Computed values

## triclinic Mg4TiSnO8 (magnesium titanium tin oxide) (P-1, no. 2), -1.5% equibiaxial strain in (001), other strain components zero
rigid-ion Morse (force field) results
total energy per atom referenced to zero strain: 5.519 meV/atom
average in-plane stress (σxx + σyy)/2 (tensile > 0): -4.819 GPa

## rock-salt ZnO (Fm-3m, no. 225), -1.5% uniaxial deformation along [111], cell otherwise fixed
DFT-PBEsol results
total energy per atom referenced to zero strain: 2.076 meV/atom
applied uniaxial stress (σ > 0 for tension): -4.603 GPa